DFT results

V2OS2 in I4/mmm was studied in r2SCAN+D4, where its modulus of elasticity in shear equals 40 GPa and its Young modulus equals 95 GPa. AsCd3I3 in R3m, No. 160 was studied in hybrid DFT (HSE06), where its calculated band gap equals 2.16 eV.